Q: What does vdW-DF3-opt2 give for Ga(NH2)F2 (Cc)?
A: The ΔEf is -1.5 eV per atom.

Task: estimate the r2SCAN+rVV10 result for CsRbSc2O4 (P-6m2).
Answer: ΔEf -2.9 eV per atom

Task: estimate the r2SCAN result for La2 O3 (Pnma, #62).
Answer: ΔEf -3.6 eV per atom
In experiments on La2 O3 (P-3m1), the formation enthalpy is -1794.1 kJ/mol, or -3.7189 eV/atom (298 K).

Task: estimate the r2SCAN+U result for La17GdCu6O36 (C2/m).
Answer: ΔEf -3.0 eV per atom

Q: What does r2SCAN give for Ac1 N3 Zr2 (P63mc, #186)?
A: The ΔEf is -1.6 eV per atom.

Task: estimate the r2SCAN result for Ge2 Po6 Ra3 (R-3c, #167).
Answer: ΔEf -1.0 eV per atom

Q: What does r2SCAN+rVV10 give for CsTbBr4 (P-1)?
A: The ΔEf is -2.1 eV per atom.

Task: estimate the r2SCAN result for Co1 Mg1 Ni12 Si11 (Pmm2, #25).
Answer: ΔEf -0.4 eV per atom

Task: estimate the r2SCAN result for Ge2 Lu1 Y1 (Amm2, #38).
Answer: ΔEf -0.9 eV per atom

Q: What does r2SCAN give for B1 C16 Ga15 V48 (Pmm2, #25)?
A: The ΔEf is -0.5 eV per atom.

Task: estimate the r2SCAN result for N6 Ta1 Y5 (P63/mmc, #194).
Answer: ΔEf -1.8 eV per atom

Task: estimate the r2SCAN result for KLiTlGaF6 (F-43m).
Answer: ΔEf -2.9 eV per atom